First-principles data

* gaseous WCl5(PMe3), name: pentachloro(trimethylphosphine)tungsten: G0W0@ωB97X-D3(BJ)//ωB97X-D3(BJ) (remark: not checked against measurements) EB of occupied level 25 (numbered from the HOMO, degenerate levels grouped) 25.4 eV